According to DFT-PBEsol, In₄Bi (P-3m1) (uniaxial strain ε = -1.6% along [1-100]) (remark: without LO-TO splitting) has a highest Γ-point phonon frequency of 117 cm^-1. According to PET-OMat-S (machine-learned potential), Sr₂Ru₄SiGe₃ (Amm2) has a bulk elastic modulus of 73 GPa. According to TASK, HfSiC₂ (P6₃mc) (at a pressure of 10 GPa) has a calculated energy gap of 1.6 eV. According to DFT-r2SCAN, InGa₃P₂Sb₂ (Pm) (uniaxial strain ε = -4.5% along [100]) has a lattice constant a of 6.501 Å, a unit cell dimension b of 4.162 Å, a unit cell dimension c of 7.356 Å, a crystallographic density Dx of 5.252 g/cc, a ⟨dNN⟩ of 2.444 Å and a shortest P nearest-neighbour distance of 2.361 Å. According to DFT-r2SCAN, GaPO2S2 (P1) has a heat of formation of -1.4 eV atom⁻¹. According to OFR2, MgHfPdIn (F-43m) (remark: doubtful) has an average electron speed at the Fermi level of 5.944 10⁵ m/s. At the DFT-HSE06 level, BaSrAg₂Ga₂ (P-3m1) (remark: without LO-TO splitting) shows a highest Γ-point phonon frequency of 142 cm^-1. According to DFT-PBEsol, CoPdAgIn (Pmmm) (remark: doubtful: it relaxed to a cell whose proportions differ from the given one's by over 8%) has a bulk elastic modulus of 147 GPa. According to PET-OMAD-S (machine-learned potential), In₅P₄Sb (I-4m2) (-2% (001) biaxial strain) (remark: without LO-TO splitting) has a highest Γ-point phonon frequency of 325 cm^-1. According to AM05, Hf2TaZr3N6 (R32) has a density of states within about 0.4 eV of the Fermi energy of 0.302 states/eV per atom. At the r2SCAN+rVV10 level, LiPtIn₂ (Fm-3m) shows a heat of formation of -0.6 eV atom⁻¹. According to PET-MAD-S 1.6 (machine-learned potential), HfNbCu (P4/nmm) has a bulk elastic modulus of 125 GPa. According to DFT-HSE06, C15 NbCr₂ (Fd-3m) (uniaxial strain ε = +2.4% along [110]) has a calculated energy gap of 0.0 eV. According to DFT-HSE06, In₂Al₂N₃Sb (Pm) has a mean atomic volume of 17 Å³ per atom. At the MS1 level, Sn₃Pb₃Si₂ (P3m1) (+1% (0001) biaxial strain) shows a density of states within about 0.2 eV of the Fermi energy of 0.173 states/eV per atom, an energy difference ΔE with respect to the unstrained lattice of 1.098 meV/atom and a half-trace of the in-plane stress tensor (compression negative) of 0.645 GPa. At the WC level, Mg₂MnHgTe₄ (P3m1) (remark: not the ground state) shows a mean atomic volume of 34 Å³ per atom.